Calculated properties

Within MACE-MPA-0 (machine-learned potential), CaCu₂Si₂N (I4/mmm) is found to have a formation energy of -0.51 eV per atom.

Within r2SCAN meta-GGA, Cs2VMnF6 (Fm-3m) is found to have a formation energy of -3.02 eV per atom.

Within PET-MAD-S 1.6 (machine-learned potential), Li₂RaSiS₄ (I-42m) is found to have a formation energy of -1.54 eV per atom.

Pt₅Zn (P4/mmm) was studied in MS1, where its formation energy equals -0.18 eV per atom.

Cd2Mg2HgZnS6 (Cm) was studied in SevenNet-0 (machine-learned potential), where its formation energy equals -0.83 eV per atom.

Within LAK, SrPdAu₄ (F-43m) is found to have a formation energy of -0.46 eV per atom.

ScTi₂InC (P4/mmm) was studied in RPA@r²SCAN, where its formation energy equals -0.62 eV per atom.

Ta₂MoW₃ (Cmmm) was studied in optB88-vdW (remark: doubtful: it includes the strain energy of another functional's geometry), where its formation energy equals -0.06 eV per atom.

Within HSE06 hybrid DFT, Sn₂Pb₂SSe₂Te (Pmm2) is found to have a formation energy of -0.43 eV per atom.

Within SevenNet-l3i5 (machine-learned potential), BiTlF₆ (R-3) is found to have a formation energy of -2.17 eV per atom.

Within SevenNet-l3i5 (machine-learned potential), Ga2Sb (P63/mmc) is found to have a formation energy of 0.06 eV per atom.

Within LAK, TiTa2CN2 (P3m1) (remark: doubtful: it includes the strain energy of another functional's geometry) is found to have a formation energy of -0.95 eV per atom.

AuGaTe₂ (I-42d) was studied in DFT (PBEsol), where its formation energy equals -0.20 eV per atom.

Within HSE06 hybrid DFT, YCu₂Al₃ (P6/mmm) (remark: doubtful: it includes the strain energy of another functional's geometry) is found to have a formation energy of -0.48 eV per atom.

NiZnAl4 (I41/amd) was studied in r2SCAN meta-GGA, where its formation energy equals -0.27 eV per atom.

Within vdW-DF3-opt1, WCu2Ag (P4/mmm) is found to have a formation energy of 0.23 eV per atom.